Task: estimate the ωB97M-V/SMD//B3LYP-D4 with 12 explicit outer waters result for the aqueous equilibrium [Hg(C3H3O4)(OH)(H2O)2] + C3H2O4²⁻ ⇌ [Hg(C3H2O4)2(H2O)2]²⁻ + H2O (ligand, in any protonation state: malonate) (remark: this method missed its lab check; the method's mean absolute error on like measurements is 2.5 log units).
Answer: log₁₀ K<sub>bind</sub> (25 °C) 2.6 and standard reaction Gibbs energy at 25 °C -14.8 kJ mol⁻¹